Simulation summary

Crystal, Space group, Method, Remark, ΔE_mix vs. Cmcm Cs₂LiSb and Cmcm Rb₂LiSb [meV/atom]
CsRbLiSb, "P2₁/m, no. 11", HSE06 hybrid DFT, doubtful: it includes the strain energy of another functional's geometry, -0.325